Computed values

optB88-vdW predicts that the (010) surface of BaAgBiS3 in P21/m (8.2 Å film) has a computed Eg of 1.5 eV. rev-vdW-DF2 predicts that the tetragonal Fe5ScTa4(101) surface in #123 (8.9 Å film) has a density of states within about 0.2 eV of the Fermi energy of 0.958 states/eV per atom, a spin polarization around the Fermi energy of 17.62 % and a largest on-site spin moment of 1.863 μB. PET-MAD-S 1.6 (machine-learned potential) gives cubic In3S4 in #227 a ΔHf of -0.7 eV per atom. DFT (r2SCAN) predicts that a neutral Ge-site vacancy (site 6 of 9) in orthorhombic ordered Ge0.5625Si0.4375 in #25 (32-atom cell) (remark: doubtful: a label or description may not fit the structure that was computed) has a mean outward displacement of first-shell atoms from the defect site of -0.603 angstrom and a maximum displacement of a host atom from its unrelaxed position of 2.263 angstrom. HSE12 predicts that Ga replacing Hg in tetragonal HgO2Rb2 in #139 (1 in 9) has a computed largest eigenvalue gap in the neighborhood of the Fermi level of 2.420 eV, a computed energy gap between occupied and unoccupied states of 1.099 eV, a net μ_spin per cell of 1 μB and a largest on-site spin moment of 0.129 μB. DFT (r2SCAN) gives tetragonal ytterbium nickel borocarbide in #139 a ΔHf of -0.5 eV per atom. MS0 predicts that a neutral Zn-site vacancy (site 2 of 7) in trigonal ordered Mg0.125Zn0.875S0.875Se0.125 in #156 (48-atom cell) (remark: doubtful: the moment doesn't fit the electron count, so bands are partly filled on this k-mesh) has a net μ_spin per cell of 0.988 μB and a largest on-site spin moment of 0.210 μB. HSEsol+SOC gives tetragonal Ag3CuPt8 in #115 a computed Eg of 0.0 eV.